Simulation summary

clean Ir(111) surface, surface Ir atom (bonded to 9 Ir, and to Ir of the adsorbate; level with the adsorbate-free surface's top heavy atom; one of 2 alike) beside intact adsorbed (1,5-cyclooctadiene)(ethylcyclopentadienyl)iridium, coverage 0.63 per nm²; RPBE ΔSCF on r2SCAN+rVV10 geometries (remark: its lab check passed, but had no case like this; partly dissociated, with a bond stretched by over 18%); BE(Ir 4f7/2) relative to the Fermi edge with single-line experimental calibration: 60.44 eV; ΔBE(Ir 4f7/2) vs. the substrate peak: -0.37 eV
amorphous mixed oxide of indium, gallium and zinc in the atomic proportions 2:1:3, O atom (bonded to 2 In and 1 Ga; to 2 In, 1 Ga and 1 Zn without the defect; 2.80 Å from the defect) at interstitial H (charge -1; as a hydroxyl; nearest metals Zn at 2.5 Å, Ga at 2.7 Å, Zn at 2.7 Å, In at 2.9 Å and In at 2.9 Å); HSE06 on r2SCAN geometries (remark: such values missed their lab check; a learned potential made the glass; it may ionize in a larger cell; metals trap two of the electrons, and in HSE06 such forms are almost never as stable as charge +1; includes a lasting rearrangement of the glass); ¹⁷O quadrupole coupling C_Q (eQV_zz/h): 5.28 MHz
underdense amorphous InGaZnO4 of density 4.75 g/cm³, O atom (bonded to 1 In and 2 Ga; 3.68 Å from the defect) at an O vacancy holding one H (charge -1; as H on metal; the missing O was bonded to 3 In; nearest metals In at 1.7 Å, In at 1.7 Å, In at 2.2 Å, Zn at 3.1 Å and Zn at 3.3 Å); r2SCAN meta-GGA (remark: not checked against measurements; a learned potential made the glass; it may ionize in a larger cell; metals trap two of the electrons, and in HSE06 such forms are almost never as stable as charge +1; without the cell's charged background, about 0.2 eV higher per unit of positive charge; with the core hole its sign may differ); O 1s binding energy shift in the initial-state approximation, relative to the O mean in the pristine film: -0.30 eV; O 1s BE shift (initial state only, same atom, defective minus pristine): -0.25 eV
OH on the (110) surface of molybdenum precovered with 6.2 iodine atoms per nm², 1.12 nm² cell; rev-vdW-DF2; shortest O–Mo bond length between adsorbate and surface: 2.12 Å; oxygen–hydrogen bond length in the adsorbate: 0.98 Å